Within PET-OMat-S (machine-learned potential), CoTi2Te4 (space group C2/m) is found to have a shear modulus (VRH average) of 35.61 GPa, an aggregate Young's modulus Y (VRH) of 87.50 GPa, a Hill-averaged Poisson ratio of 0.229, a polycrystalline longitudinal sound velocity of 3.828 km s⁻¹, a shear sound speed (polycrystalline) of 2.271 km s⁻¹ and a Debye temperature Θ_D from the average sound velocity of 263.9 K. Within PET-OMat-S (machine-learned potential), HfFeAs (space group P-62m) (remark: not the ground state) is found to have a shear modulus (VRH average) of 66.28 GPa, an aggregate Young's modulus Y (VRH) of 174.2 GPa, a C11 of 235.8 GPa, a C12 of 125.1 GPa, a C13 of 125.2 GPa and a C33 of 193.1 GPa. Within SevenNet-0 (machine-learned potential), ScV2O6 (space group C2/m) is found to have a shear modulus (VRH average) of 27.36 GPa, an aggregate Young's modulus Y (VRH) of 73.82 GPa, a Hill-averaged Poisson ratio of 0.349, a polycrystalline longitudinal sound velocity of 6.132 km s⁻¹, a shear sound speed (polycrystalline) of 2.952 km s⁻¹ and a Debye temperature Θ_D from the average sound velocity of 407.3 K. SnTe₂ (space group P6₃mc) was studied in r2SCAN+D3(BJ), where its shear modulus (VRH average) equals 12.12 GPa, its aggregate Young's modulus Y (VRH) equals 32.23 GPa, its C11 equals 72.46 GPa, its C12 equals 32.66 GPa, its C13 equals 22.09 GPa and its C33 equals 27.71 GPa. ScPb₂TaO₆ (space group P2₁/c) was studied in MACE-MPA-0+D3(BJ) (machine-learned potential), where its shear modulus (VRH average) equals 65.26 GPa, its aggregate Young's modulus Y (VRH) equals 172.6 GPa, its energy per atom referenced to the Fm-3m structure equals -17.66 meV atom⁻¹, its Hill-averaged Poisson ratio equals 0.322, its polycrystalline longitudinal sound velocity equals 5.244 km s⁻¹ and its shear sound speed (polycrystalline) equals 2.686 km s⁻¹. GaSCl (space group R3m) was studied in rev-vdW-DF2, where its shear modulus (VRH average) equals 16.11 GPa, its aggregate Young's modulus Y (VRH) equals 40.55 GPa, its C11 equals 89.28 GPa, its C12 equals 24.34 GPa and its C13 equals 7.57 GPa. Fe₂CoNi₉ (space group P4/mmm) was studied in MACE-MPA-0 (machine-learned potential), where its shear modulus (VRH average) equals 104.5 GPa, its aggregate Young's modulus Y (VRH) equals 269.4 GPa, its C11 equals 307.8 GPa, its C12 equals 166.8 GPa, its C13 equals 166.2 GPa and its C33 equals 307.1 GPa. RuCo₄Ag₃ (space group Pmmm) was studied in MACE-MPA-0 (machine-learned potential), where its shear modulus (VRH average) equals 60.45 GPa, its aggregate Young's modulus Y (VRH) equals 157.9 GPa, its Hill-averaged Poisson ratio equals 0.306, its polycrystalline longitudinal sound velocity equals 4.696 km s⁻¹, its shear sound speed (polycrystalline) equals 2.483 km s⁻¹ and its Debye temperature Θ_D from the average sound velocity equals 343.0 K. VPt₃ (space group P6₃/mmc) was studied in MACE-MPA-0 (machine-learned potential), where its shear modulus (VRH average) equals 88.64 GPa, its aggregate Young's modulus Y (VRH) equals 236.5 GPa, its C11 equals 418.9 GPa, its C12 equals 192.8 GPa, its C13 equals 147.4 GPa and its C33 equals 343.5 GPa. Ga₅P₂AsSb₂ (space group Imm2) was studied in PET-OMAD-S (machine-learned potential), where its shear modulus (VRH average) equals 34.04 GPa, its aggregate Young's modulus Y (VRH) equals 86.32 GPa, its Hill-averaged Poisson ratio equals 0.268, its H_V (empirical estimate) equals 5.140 GPa, its polycrystalline longitudinal sound velocity equals 4.589 km s⁻¹ and its shear sound speed (polycrystalline) equals 2.584 km s⁻¹. Cu2CdGeSe2Te2 (space group Fmm2) was studied in PET-OMAD-S (machine-learned potential), where its shear modulus (VRH average) equals 19.68 GPa, its aggregate Young's modulus Y (VRH) equals 52.87 GPa, its Hill-averaged Poisson ratio equals 0.344, its polycrystalline longitudinal sound velocity equals 3.722 km s⁻¹, its shear sound speed (polycrystalline) equals 1.817 km s⁻¹ and its Debye temperature Θ_D from the average sound velocity equals 207.1 K. Ca₂Ag₂Ni₇Au (space group Pm) was studied in MACE-MPA-0 (machine-learned potential), where its shear modulus (VRH average) equals 48.08 GPa, its aggregate Young's modulus Y (VRH) equals 124.4 GPa, its Hill-averaged Poisson ratio equals 0.294, its polycrystalline longitudinal sound velocity equals 4.458 km s⁻¹, its shear sound speed (polycrystalline) equals 2.408 km s⁻¹ and its Debye temperature Θ_D from the average sound velocity equals 323.9 K. CoPdNi₅ (space group Imm2) was studied in PET-OMat-S (machine-learned potential), where its shear modulus (VRH average) equals 85.19 GPa, its aggregate Young's modulus Y (VRH) equals 221.5 GPa, its Hill-averaged Poisson ratio equals 0.300, its polycrystalline longitudinal sound velocity equals 5.612 km s⁻¹, its shear sound speed (polycrystalline) equals 3.000 km s⁻¹ and its Debye temperature Θ_D from the average sound velocity equals 442.0 K. Within DFT (PBEsol), MgCd₂Sn₂Se₅ (space group R-3m) is found to have a shear modulus (VRH average) of 28.20 GPa, an aggregate Young's modulus Y (VRH) of 73.63 GPa, a C11 of 98.74 GPa, a C12 of 42.21 GPa, a C13 of 48.07 GPa and a C33 of 93.67 GPa. Within MACE-MPA-0 (machine-learned potential), Sc₅Al₃ (space group P4/mmm) is found to have a shear modulus (VRH average) of 40.04 GPa, an aggregate Young's modulus Y (VRH) of 99.81 GPa, a C11 of 105.9 GPa, a C12 of 18.30 GPa, a C13 of 65.06 GPa and a C33 of 115.8 GPa. Within SevenNet-l3i5 (machine-learned potential), Y3Mn2In3 (space group P-62m) (remark: doubtful: it relaxed to a cell whose proportions differ from the given one's by over 8%) is found to have a shear modulus (VRH average) of 18.56 GPa, an aggregate Young's modulus Y (VRH) of 50.02 GPa, a C11 of 83.48 GPa, a C12 of 39.34 GPa, a C13 of 49.73 GPa and a C33 of 55.41 GPa. Within r2SCAN meta-GGA, PbTiO₃ (space group P2₁/m) is found to have a shear modulus (VRH average) of 34.95 GPa, an aggregate Young's modulus Y (VRH) of 86.13 GPa, a Hill-averaged Poisson ratio of 0.232, a polycrystalline longitudinal sound velocity of 3.906 km s⁻¹ and a shear sound speed (polycrystalline) of 2.307 km s⁻¹. In the lab, PbTiO3 (P4mm) shows a Young's modulus of 81 GPa (298 K). In the lab, PbTiO3 (phase not stated) shows a Poisson's ratio of 0.2 (approximate, ceramic with PbTiO3 main phase). Within PET-OMat-S (machine-learned potential), Pt6Zn3Al2Ga (space group Cmmm) is found to have a shear modulus (VRH average) of 58.27 GPa, an aggregate Young's modulus Y (VRH) of 156.9 GPa, a Hill-averaged Poisson ratio of 0.347, a polycrystalline longitudinal sound velocity of 4.211 km s⁻¹, a shear sound speed (polycrystalline) of 2.040 km s⁻¹ and a Debye temperature Θ_D from the average sound velocity of 278.5 K. HfNb₃N₂ (space group P4mm) was studied in PET-OMat-S (machine-learned potential), where its shear modulus (VRH average) equals 80.54 GPa, its aggregate Young's modulus Y (VRH) equals 213.8 GPa, its C11 equals 315.2 GPa, its C12 equals 165.6 GPa, its C13 equals 159.7 GPa and its C33 equals 267.4 GPa. Within DFT (PBEsol), Ti₂Al₃Co₃ (space group R-3m) (with the lattice vectors of Ti₂Al₃Pt₃) is found to have a shear modulus (VRH average) of 53.96 GPa, an aggregate Young's modulus Y (VRH) of 127.7 GPa, a C11 of 165.8 GPa, a C12 of 31.69 GPa, a C13 of 28.65 GPa and a C33 of 107.6 GPa. Within SevenNet-0 (machine-learned potential), Sr₄Al₅Si (space group Amm2) is found to have a shear modulus (VRH average) of 13.47 GPa, an aggregate Young's modulus Y (VRH) of 35.69 GPa, a Hill-averaged Poisson ratio of 0.325, a polycrystalline longitudinal sound velocity of 4.238 km s⁻¹, a shear sound speed (polycrystalline) of 2.159 km s⁻¹ and a Debye temperature Θ_D from the average sound velocity of 233.1 K. NbCo₈ (space group I4/mmm) was studied in SevenNet-l3i5 (machine-learned potential), where its shear modulus (VRH average) equals 73.38 GPa, its aggregate Young's modulus Y (VRH) equals 195.1 GPa, its C11 equals 312.7 GPa, its C12 equals 73.94 GPa, its C13 equals 170.8 GPa and its C33 equals 270.0 GPa. Within PET-OMat-S (machine-learned potential), Ta₄TiV₃Fe₄ (space group P2/m) is found to have a shear modulus (VRH average) of 71.73 GPa, an aggregate Young's modulus Y (VRH) of 191.3 GPa, a Hill-averaged Poisson ratio of 0.333, a polycrystalline longitudinal sound velocity of 5.061 km s⁻¹, a shear sound speed (polycrystalline) of 2.530 km s⁻¹ and a Debye temperature Θ_D from the average sound velocity of 349.2 K. AuNiCo6In4 (space group P3m1) was studied in MACE-MPA-0 (machine-learned potential), where its shear modulus (VRH average) equals 26.32 GPa, its aggregate Young's modulus Y (VRH) equals 73.77 GPa, its C11 equals 202.3 GPa, its C12 equals 101.5 GPa, its C13 equals 86.17 GPa and its C33 equals 177.4 GPa. MgCePd₂P₂ (space group P-3m1) was studied in PET-OMat-S (machine-learned potential), where its shear modulus (VRH average) equals 39.16 GPa, its aggregate Young's modulus Y (VRH) equals 103.2 GPa, its C11 equals 225.9 GPa, its C12 equals 98.20 GPa, its C13 equals 56.27 GPa and its C33 equals 89.94 GPa. La₂AlSi (space group Amm2) was studied in PET-OMat-S (machine-learned potential), where its shear modulus (VRH average) equals 32.43 GPa, its aggregate Young's modulus Y (VRH) equals 80.55 GPa, its Hill-averaged Poisson ratio equals 0.242, its polycrystalline longitudinal sound velocity equals 4.341 km s⁻¹, its shear sound speed (polycrystalline) equals 2.532 km s⁻¹ and its Debye temperature Θ_D from the average sound velocity equals 277.6 K. Within DFT (PBEsol), K2CdSi (space group Cmcm) is found to have a shear modulus (VRH average) of 9.99 GPa, an aggregate Young's modulus Y (VRH) of 25.28 GPa, a Hill-averaged Poisson ratio of 0.265, a polycrystalline longitudinal sound velocity of 3.326 km s⁻¹, a shear sound speed (polycrystalline) of 1.881 km s⁻¹ and a Debye temperature Θ_D from the average sound velocity of 195.9 K. Within PET-OMAD-S (machine-learned potential), Sc₂InGa₂N₅ (space group P-1) (ordering with P-1 symmetry, 56% of pairs unlike) is found to have a shear modulus (VRH average) of 114.8 GPa, an aggregate Young's modulus Y (VRH) of 287.9 GPa, a largest normal-mode wavenumber at the simulation cell's Brillouin-zone center of 626.9 cm-1, an energy per atom referenced to the C2/m atomic arrangement of -1.780 meV atom⁻¹, a Hill-averaged Poisson ratio of 0.254 and a polycrystalline longitudinal sound velocity of 7.407 km s⁻¹. HfPdCu (space group I4mm) was studied in SevenNet-l3i5 (machine-learned potential), where its shear modulus (VRH average) equals 37.79 GPa, its aggregate Young's modulus Y (VRH) equals 104.8 GPa, its C11 equals 169.4 GPa, its C12 equals 148.6 GPa, its C13 equals 124.1 GPa and its C33 equals 266.9 GPa. ScAuSn (space group P-6m2) was studied in PET-MAD-S 1.6 (machine-learned potential), where its shear modulus (VRH average) equals 31.25 GPa, its aggregate Young's modulus Y (VRH) equals 83.65 GPa, its energy per atom referenced to the P-62m structure equals 20.84 meV atom⁻¹, its Hill-averaged Poisson ratio equals 0.339, its polycrystalline longitudinal sound velocity equals 3.650 km s⁻¹ and its shear sound speed (polycrystalline) equals 1.804 km s⁻¹. Rb2InH5 (space group P4/mmm) (on the lattice of K2InH5) was studied in DFT (PBEsol), where its shear modulus (VRH average) equals 15.22 GPa, its aggregate Young's modulus Y (VRH) equals 37.92 GPa, its C11 equals 44.92 GPa, its C12 equals 3.48 GPa and its C13 equals 16.75 GPa. Within CHGNet 0.3.0 (machine-learned potential), La₃V₂O₇ (space group I4/mmm) (remark: not the ground state) is found to have a shear modulus (VRH average) of 41.02 GPa, an aggregate Young's modulus Y (VRH) of 112.2 GPa, a C11 of 228.7 GPa, a C12 of 96.80 GPa, a C13 of 100.6 GPa and a C33 of 218.2 GPa.